Computed values

Task: estimate the PBEsol result for Cd substituting for Cu in Cu2MnZrS4 (Fmm2) (1 in 8).
Answer: unit cell dimension a 7.655 angstrom, b lattice parameter 7.656 angstrom, length of lattice vector c 10.60 angstrom, ⟨d$_{NN}$⟩ (dopant site, 4-fold coordination) 2.525 angstrom and lattice volume change on a per-atom basis 0.037 %

Task: estimate the SOGGA result for an AsNpS(100) slab (P4/nmm) (slab thickness = 5.7 Å).
Answer: work function φ 3.89 eV

Q: What does PET-MAD-S 1.6 (machine-learned potential) give for TaPd8 (I4/mmm)?
A: The lowest zone-center optical phonon frequency (negative if imaginary) is 107.4 cm^-1.

Q: What does LDA give for a 2D slab of Cl$_2$O$_2$Pb$_2$Sr (C2/m) (1L)?
A: The ionization potential is 6.39 eV.

Task: estimate the PET-OMat-S (machine-learned potential) result for a Si substitutional on S in InS (Pnnm) (substituted fraction x = 1/16).
Answer: energy of substitution 2.32 eV

Q: What does MACE-MPA-0 (machine-learned potential) give for Al$_3$Ge$_2$Sc$_3$Zn (P$\bar{6}$2m) (remark: without LO-TO splitting)?
A: The top zone-centre optical mode is 303 cm^-1.

Task: estimate the LDA result for the neutral C vacancy (site 1 of 2) in CTaTi (R3m) (24-atom supercell).
Answer: N(E) within ~0.4 eV of E$_F$ 0.675 states/eV per atom

Q: What does r2SCAN+D3(BJ)-ATM give for the neutral Sc vacancy (site 5 of 6) in InN$_8$Sc$_6$Y (R3m) (48-atom supercell, elemental reference states) (remark: doubtful: it includes the strain energy of another functional's geometry)?
A: The formation energy is 10.29 eV.